HfSeS [P-3m1, no. 164], (2,2) superlattice by PBE+D3(BJ) => G<sub>H</sub> 27.97 GPa, E<sub>VRH</sub> 67.83 GPa, C<sub>11</sub> 133.5 GPa, C<sub>12</sub> 25.49 GPa, C<sub>13</sub> 9.32 GPa, C<sub>33</sub> 47.22 GPa
Hf2SnSiO8 [P-1], 1 + 1 superlattice by PW91 => hole effective mass (harmonic mean over directions) 2.096 m0
SnSSe, 2D sheet by PBE+D3(BJ) (remark: doubtful) => EA 5.4 eV
rock-salt cadmium selenide by PW91 (remark: doubtful) => electronic density of states near the Fermi level (within about 0.4 eV) 0.172 states/eV per atom
SnGeSeTe [Pmc21] by rev-vdW-DF2 => a-axis length 4.142 Å, cell parameter along the b axis 4.732 Å, lattice constant c 11.47 Å, crystal density 5.878 g cm⁻³, mean NN distance 2.728 Å, mean Se–neighbor distance (3 nearest neighbors) 2.707 Å
cubic BaTiO3 [Pm-3m] by GLLB-SC => m<sub>e</sub>* 0.77 m0; vs experiment: BaTiO3 (phase not stated): electron mass 10 m_e (smallest effective mass, slightly oxygen-deficient)
HfTiMo<sub>2</sub>CN<sub>3</sub> [P3m1, no. 156], (1,1) superlattice by GGA-PBE => calculated energy gap 0.0 eV
WSeTe, sheet, two layers, turned 180°, Te over a hollow by HSE06@PBE (remark: doubtful) => EA 4.1 eV
Ni<sub>2</sub>GeSi [Pmc2<sub>1</sub>, no. 26] by GGA-PBE => V/N 13 A^3/atom
HfTiCN [Pm, no. 6], (2,2) superlattice by WC => electronic density of states near the Fermi level (within about 0.4 eV) 0.325 states/eV per atom
AlBNP [P3m1, no. 156] by GW (G0W0 from PBE) => calculated energy gap 2.2 eV
Ti2TaNbCu2Ru2 [Pmmm], 1 + 1 superlattice by r²SCAN => calculated energy gap 0.0 eV
Zn<sub>6</sub>SSe<sub>5</sub> [Cm, no. 8] by GGA-PBEsol => hole effective mass (harmonic mean over directions) 0.302 m0
PdPtGeSi [Pmn2<sub>1</sub>, no. 31], (2,2) superlattice by GGA-PBEsol => electronic density of states near the Fermi level (within about 0.4 eV) 0.259 states/eV per atom
PtRuNi<sub>2</sub>Si<sub>2</sub>Ge<sub>2</sub> [P1, no. 1], (2,2) superlattice by GGA-PBEsol => formation energy per atom -0.5 eV atom⁻¹
NaLiClI [R3m, no. 160] by GGA-PBE => V/N 25 A^3/atom
FePtPdNi [Pmmm, no. 47] by GGA-PBEsol => electronic density of states near the Fermi level (within about 0.4 eV) 0.986 states/eV per atom, spin polarisation of the electronic states near the Fermi level -51.41 %, largest atomic spin magnetic moment 3.189 Bohr magnetons
GeSSe, 2D sheet, parallel bilayer, Se-on-Se stacking by SevenNet-l3i5+D3(BJ) (machine-learned potential) => bilayer binding energy 0.347 J m-2
Ni2In-type FeNiGe by r²SCAN => electronic density of states near the Fermi level (within about 0.4 eV) 0.710 states/eV per atom, spin polarisation of the electronic states near the Fermi level -57.53 %, largest atomic spin magnetic moment 2.854 Bohr magnetons
InGaSSe, 2D sheet, 2L, θ = 180°, S atop Ga by r²SCAN+D3(BJ) (remark: doubtful) => EA 3.9 eV
zinc-blende gallium arsenide by PET-OMAD-S (machine-learned potential) => incompressibility 64 GPa; vs experiment: bulk modulus 76.9 GPa (extrapolated to 0 K)
tungsten disulfide, 2D sheet, 180°-twisted bilayer, S-on-S stacking by GGA-PBE => ionization potential (IP) 5.3 eV
Hf2SeTe3 [P3m1] by r²SCAN => electronic density of states near the Fermi level (within about 0.4 eV) 0.199 states/eV per atom
gallium telluride, 2D sheet, 180°-twisted bilayer, Te-on-Te stacking by PBE+D3(BJ) => a-axis length 4.074 Å, mean NN distance 2.561 Å, vertical height h between the lowest and highest atoms 14.11 Å, center-to-center interlayer distance 9.096 Å
TiSnSe<sub>4</sub> [I-4, no. 82], (1,1) superlattice by SevenNet-l3i5 (machine-learned potential) => incompressibility 11 GPa
bismuth telluride, 2D sheet, 180°-twisted bilayer, Te-on-Te stacking by rev-vdW-DF2 => EA 4.5 eV
HfZr [P-6m2, no. 187], (3,3) superlattice by GGA-PBEsol => calculated energy gap 0.0 eV
Ba<sub>4</sub>BiSb [I4mm, no. 107], (1,1) superlattice by PET-OMAD-S (machine-learned potential) => incompressibility 23 GPa
molybdenum diselenide, 2D sheet, parallel bilayer, Se-on-Se stacking by PBE+D3(BJ) => EA 3.9 eV
SnGeSeS [Pm, no. 6], (4,4) superlattice by revPBE => hole effective mass (harmonic mean over directions) 0.752 m0
NaAgAu<sub>2</sub>O<sub>2</sub> [Cmme, no. 67], (1,1) superlattice by GGA-PBEsol => V/N 18 A^3/atom
CsLaHf<sub>2</sub>O<sub>6</sub> [Amm2, no. 38] by MACE-MPA-0+D3(BJ) (machine-learned potential) => V/N 14 A^3/atom